DFT results

Q: What does rev-vdW-DF2 give for WO<sub>2</sub>Br<sub>2</sub>* dissociation to WO<sub>2</sub>Br* + Br* at the (110) surface of tungsten?
A: The breaking W-Br bond distance at the TS is 3.47 Å, the magnitude of the TS imaginary frequency with the slab atoms held fixed is 52 cm^-1, the net Bader charge of the adsorbate at the transition state is -1.63 e and the zero-point energy correction to the forward activation energy is -0.01 eV.

Q: What does HISS give for a silicon vacancy close to the Si(110)/SiO<sub>2</sub> interface (4.7 Å into the Si from interface 1, at a site bonded to 4 Si, Fermi level at the VBM of Si, against Si) (remark: one site in one model; not checked against measurements)?
A: The formation energy (q = 0) is 4.56 eV, the formation energy (q = -1) is 5.50 eV and the formation energy (q = -2) is 6.90 eV.

Task: estimate the r2SCAN result for a pair made of a B-for-Si substitution and a C-for-Si substitution in low quartz (SiO<sub>2</sub>) (charge 0, C1 symmetry, local vibrational mode: the 2nd highest of 6) (remark: its lab check passed, but had no case like this).
Answer: harm. freq. 1367 cm^-1 and harmonic vibrational frequency with the defect's ¹¹B replaced by ¹⁰B 1404 cm^-1

Task: estimate the r2SCAN on r2SCAN+rVV10 geometries result for an N atom (in C2H6N; bonded to 2 C, and to 2 Ru of the surface) of the adsorbed product of the step Ti(NMe2)4 → Ti(NMe2)3* + NMe2* on clean (0001) surface of ruthenium (coverage 0.99 per nm²) (remark: the product may have lower forms).
Answer: ground-state q<sub>Bader</sub>(N) -1.08 e, Q<sub>Bader</sub> of N (final state, incl. core-hole charge) -1.13 e and adsorbate Bader electron gain in the core-hole state (overstates charge transfer) 0.72

Q: What does r2SCAN+rVV10 give for monoclinic (P21/c) Hf0.5Zr0.5O2 with Al on 6.25% of the cation sites, compensating vacancies on 1.56% of the O sites and uncompensated vacancies on 3.12% of the O sites (stress-free, one quasi-random Hf15Zr15Al2O61 cell) (remark: not checked against measurements)?
A: The computed band gap (counting any defect levels) is 1.2 eV.

Task: estimate the LAK with a full core hole on r2SCAN geometries result for an O atom (neighbours Ga at 1.81 Å (which has 4 O), Zn at 1.93 Å (4 O), In at 2.12 Å (6 O)) in non-crystalline In–Ga–Zn oxide with [In]:[Ga]:[Zn] = 2:1:1 (defect-free, quenched sample 4, rearranged to a lower form, 1 eV broadening, energy scale calibrated to ZnO's measured peak) (remark: not checked against measurements; a learned potential made the glass).
Answer: oxygen K-edge photoabsorption cross section at peak 1 of 3 1.03 Mb, O K-edge absorption cross section at the 2nd of 3 peaks 0.63 Mb and σ<sub>abs</sub> at the 3rd of 3 O K-edge peaks 0.39 Mb

Task: estimate the r2SCAN result for an O atom (bonded to 1 In, 1 Ga and 1 Zn at 1.83 to 2.11 Å) in amorphous In-Ga-Zn oxide (In:Ga:Zn = 1:1:2) (defect-free, quenched sample 3) (remark: such values missed their lab check; a learned potential made the glass).
Answer: ¹⁷O quadrupolar coupling constant C_Q -2.36 MHz and quadrupole asymmetry parameter η 0.77

Task: estimate the PBEsol result for the fcc Rh(111) / ~10 Å melt-quenched TiN / fcc Rh(111) junction (the lowest in energy of 3 small samples, listed from the bottom up, close-packed rows parallel, the two leads twinned) (remark: the same calculation in r2SCAN missed its lab check; a learned potential made the glass; the film is partly ordered).
Answer: minimum rigid work of separation over all cuts 4.01 J m⁻², work of separation after relaxation at the weakest rigid cleavage plane 3.62 J m⁻², unrelaxed separation work between the underlying Rh and the TiN 5.48 J m⁻² and unrelaxed work of separation of the TiN/upper Rh interface 4.36 J m⁻²

Task: estimate the r2SCAN-D4//ωB97X-D3(BJ) result for e + GeF<sub>2</sub>(NH<sub>2</sub>)<sub>2</sub> → NH<sub>2</sub> + GeF<sub>2</sub>(NH<sub>2</sub>)+ + 2e (dissociative ionization, gas phase) (remark: not checked against measurements).
Answer: 0 K thermochemical limit for the reaction 12.13 eV

Q: What does r2SCAN on HSE06 geometries give for a C-for-N substitution in AlN (charge 0, spin 1/2, about Cs symmetry, nucleus: N with 4 Al at 1.89 to 1.92 Å, 3.01 Å from the atom with the most spin, mean of 2 alike) (remark: in a test radical the isotropic part was over 25% off the all-electron value)?
A: The ¹⁴N Fermi contact hyperfine constant is 6.64 MHz and the axial part b of the ¹⁴N hyperfine interaction (A∥ = a<sub>iso</sub> + 2b) is 2.92 MHz.

Task: estimate the ωB97M-V//ωB97X-D3(BJ) result for the gas-phase dissociation TiCl4(SMe2)⁻ → TiCl4⁻ + Me2S (remark: not checked against measurements; far from the other functionals).
Answer: dissociation energy at 0 K 0.35 eV

Task: estimate the ωB97M-V//ωB97X-D3(BJ) result for the gas-phase dissociation RuCp(CO)2 → RuCp(CO) + CO (remark: not checked against measurements; far from the other functionals).
Answer: BDE at 0 K 2.12 eV

Task: estimate the RPA@PBEsol//r2SCAN+rVV10 result for GaMe3 adsorbed on amorphous Al2O3 with 7.2 OH per nm² (coverage 0.90 per nm², intact) (remark: not checked against measurements; one small patch, and a learned potential made the glass; the surface is metastable, as it has a lower form; a bond of the surface opens).
Answer: ΔE<sub>ads</sub> (negative means binding) -1.10 eV

Q: What does rev-vdW-DF2//r2SCAN+rVV10 give for the reaction S-H* + SiMe3(NMe2) → S-SiMe3* + HNMe2 (first ligand exchange) on zinc-blende ZnS(110), with one H2S for each top Zn, a third of them split into SH and H (1.22 nm² cell) (remark: r2SCAN+rVV10 missed its lab check on barriers; a barrierless path may exist; a higher saddle may lie on the way; a lower path may exist; the reference surface relaxed to a lower form; the saddle covers only a later part of the step)?
A: The barrier height with respect to the start of the path is 2.70 eV, the transition-state energy relative to the separated reactants is 1.83 eV, the reverse barrier from the adsorbed products is 0.96 eV and the energetic span δE, max(E<sub>j</sub> − E<sub>i</sub>) with state j after state i, desorption included is 2.70 eV.

Q: What does HSE06 + one-dimensional multiphonon theory give for a Sb-for-N substitution in GaN (net spin 1 μB at charge +3 and 2 μB at charge +2) (remark: the spin is unsure; a lower electronic state was found; one vibration describes it poorly; the repulsion is overstated; such values missed their lab check badly, and real capture can be far faster)?
A: The hole-capture cross section of the +2 charge state at 300 K, direct multiphonon process is 2.9e-23 cm², the hole-capture cross section of the +2 charge state at 450 K, direct multiphonon process is 3.8e-21 cm², the direct multiphonon rate coefficient for hole capture at T = 300 K into the defect with initial charge q = +2 is 2.9e-16 cm³/s and the thermal activation energy of σ<sub>p</sub> near 300 K, hole capture by the defect in charge state +2 is 0.37 eV.

Q: What does DD-PBE0 + transition-state theory with r2SCAN prefactors give for H_i defect in amorphous In-Ga oxide, cation ratio In:Ga = 1:5 (180-atom sample no. 8) (remark: a learned potential made the glass; the activation energy is too high, to judge by measurements)?
A: The log10 of the effective defect diffusivity in cm²/s at 100 °C, Fermi level at the conduction band minimum, including trapping at charge -1 is -27.8, the log10 of the effective defect diffusivity in cm²/s at 200 °C, Fermi level at the conduction band minimum, including trapping at charge -1 is -22.0, the log10 of the effective defect diffusivity in cm²/s at 300 °C, Fermi level at the conduction band minimum, including trapping at charge -1 is -18.2 and the log10 of the effective defect diffusivity in cm²/s at 400 °C, Fermi level at the conduction band minimum, including trapping at charge -1 is -15.5.

Task: estimate the r2SCAN+rVV10 result for the etch step (*Ge)2(*GeH)GeH + HF(g) + H2O(g) → (*Ge)2GeHF + *GeH2 + H2O(g) (HF breaking the Ge-Ge dimer bond, with H2O as the proton's relay) on germanium (100) surface in the 2×1 reconstruction with one hydrogen atom at each end of every dimer (1.28 nm² cell) (remark: this method missed its lab check on barriers).
Answer: E<sub>a</sub> (from the adsorbed state) 1.46 eV, transition-state energy relative to the separated reactants 0.70 eV and reverse barrier from the adsorbed products 1.40 eV

Task: estimate the PBEsol ΔSCF on r2SCAN+rVV10 geometries result for an F atom (bonded to Hf; accepting an H bond from N; F-Hf 1.95 Å) of intact adsorbed HfF4 on a-Si<sub>3</sub>N<sub>4</sub> with 4.3 NH<sub>2</sub>/nm² and 4.3 NH/nm² (coverage 0.86 per nm²) (remark: not checked against measurements; one small patch, and a learned potential made the glass; the surface is metastable, as it has a lower form).
Answer: F 1s CLS vs. Hf-bonded F in gas-phase HfF<sub>4</sub> -3.61 eV

Q: What does ωB97X-D3(BJ) give for gaseous MoOFCl (name: chlorofluorooxomolybdenum)?
A: The vibrational zero-point energy is 0.166 eV.

Task: estimate the r2SCAN+rVV10 result for HBr/anatase-TiO<sub>2</sub>(101) (coverage 3.4 nm⁻², clean starting surface) (1.16 nm² cell).
Answer: Q<sub>Bader</sub> (mean, before modification) of surface Ti that ends up bonded to 1 added Br 2.30 e, avg. Bader partial charge, surface Ti carrying 1 added Br, after modification 2.31 e, initial mean bond distance to back-bonded O neighbors, intact bonds, for surface Ti that takes up 1 added Br 1.912 Å and d<sub>bb</sub>(Ti–O), mean over intact back bonds, after modification, surface Ti bonded to 1 added Br 1.965 Å

Task: estimate the rev-vdW-DF2 result for the surface reaction RhCl(CO)<sub>2</sub>_ads → Rh(CO)<sub>2</sub>_ads + Cl_ads on Rh(111) with 6.0 × 10¹⁴ cm⁻² of preadsorbed O (1.01 nm² cell) (remark: the barrier may be too high, as the path starts above the reactants' lowest state; the layer rearranges into a higher form than its reference, and a lower one may exist).
Answer: breaking Rh-Cl bond distance at the TS 3.32 Å, magnitude of the TS imaginary frequency with the slab atoms held fixed 67 cm^-1, net Bader charge of the adsorbate at the transition state -0.14 e and zero-point energy correction to the forward activation energy -0.04 eV

Task: estimate the B2GP-PLYP-D3(BJ)//ωB97X-D3(BJ) result for gaseous Mo(MeCp)(CO)2(NO) (name: dicarbonyl(methylcyclopentadienyl)(nitrosyl)molybdenum) (remark: not checked against measurements; spin-contaminated).
Answer: EA_adiab 0.22 eV and anion VDE 1.01 eV

Q: What does HSE06 give for Rh<sub>2</sub>YSi (P6<sub>3</sub>/mmc) (r2SCAN structure)?
A: The average carrier speed at the Fermi level is 6.01 ×10⁵ m/s.

Q: What does harmonic transition-state theory on RPBE//rev-vdW-DF2 give for the reaction Al(C2H5)3Cl* → Al(C2H5)2Cl* + C2H5* on Al/Co-terminated CoAl(110) (remark: close to its periodic image, so may depend on the cell's size; the barrier may be too low, as DFT didn't follow the whole path)?
A: The base-10 logarithm of the forward reaction rate constant in s⁻¹ at 200 °C is 12.5, the base-10 logarithm of the forward reaction rate constant in s⁻¹ at 300 °C is 12.6, the base-10 logarithm of the forward reaction rate constant in s⁻¹ at 400 °C is 12.7 and the common logarithm of the rate constant of the back reaction in s⁻¹ per site, at 300 °C and unit coverages is 1.1.

Task: estimate the r2SCAN result for cubic zinc-blende AlN with 4.17% of the cations substituted by Sr and 4.17% by Sn (stress-free, one quasi-random Al44Sr2Sn2N48 cell) (remark: not checked against measurements).
Answer: lattice constant a 4.441 Å

Q: What does LAK on r2SCAN geometries give for an O atom (bonded to 2 In and 1 Zn; 3.95 Å from the defect) at interstitial H (charge +1; as a hydroxyl; nearest metals In at 2.5 Å, In at 2.7 Å, In at 2.8 Å, Zn at 2.8 Å and In at 2.9 Å) in non-crystalline In–Ga–Zn oxide with [In]:[Ga]:[Zn] = 2:1:2 (remark: such values missed their lab check; a learned potential made the glass; includes a lasting rearrangement of the glass; the sign means little, as η is near 1)?
A: The ¹⁷O quadrupolar coupling constant C_Q is -5.34 MHz.

Q: What does PBEsol give for lutetium-doped wurtzite AlN (33.3% of cation sites) ((0001) film at -3% biaxial strain, one quasi-random Al32Lu16N48 cell) (remark: not checked against measurements)?
A: The lattice constant a is 3.218 Å and the unit-cell dimension along the c axis is 5.270 Å.

Task: estimate the optB88-vdW//rev-vdW-DF2 result for Pt6Si5 (P21/m).
Answer: E<sub>form</sub> -0.6 eV atom⁻¹

Q: What does PBEsol ΔSCF on r2SCAN+rVV10 geometries give for an N atom (bonded to 2 C and Sn, and to Hf of the surface) of intact adsorbed Sn(NMe2)4 on a-HfO<sub>2</sub> functionalized with OH at 6.7 groups/nm² (coverage 0.84 per nm²) (remark: its lab check passed, but had no case like this; one small patch, and a learned potential made the glass; at best metastable, as a reacted form is lower; a bond of the surface opens)?
A: The N 1s XPS peak position on a binding-energy scale zeroed at the adsorbate-free surface's vacuum level and calibrated with one measured line is 403.34 eV.

Task: estimate the rev-vdW-DF2//r2SCAN+rVV10 result for the ligand transfer F* + Al(C2H5)3 → C2H5* + AlF(C2H5)2, which hands C2H5 to a top Zn atom (originally bonded to 4 F and 1 O) on (10-10) surface of fluorinated wurtzite-type ZnO, 11.9 F atoms/nm² (1.34 nm² cell) (remark: not checked against measurements; its electronic state is in doubt; the surface is metastable, as it has a lower form).
Answer: ΔE<sub>rxn</sub> (separated reactants → adsorbed products, before desorption) -2.09 eV and product desorption energy 1.46 eV

Q: What does r2SCAN+rVV10 give for single W atom on suspended single-layer 1T-HfSe<sub>2</sub> with one V_Se in the top face (where it lands from above, in a periodic sheet of 47 atoms)?
A: The highest occupied molecular orbital (HOMO) energy with respect to the vacuum on the atom's side of the sheet is -5.32 eV and the LUMO level, with the atom-side vacuum level as zero is -4.66 eV.

Q: What does HSE06-D3(BJ)//r2SCAN+rVV10 give for the reaction SiH4(g) → SiH3* + H* (dissociative adsorption) at the two atoms of one dimer (bare Si and bare Si) on Si(001)-(2×1):Br surface, apart from the reacting sites (2.36 nm² cell) (remark: not checked against measurements)?
A: The precursor-state adsorption energy before reaction (negative = bound) is -0.69 eV and the energy change on going from the separated reactants to the product is -2.49 eV.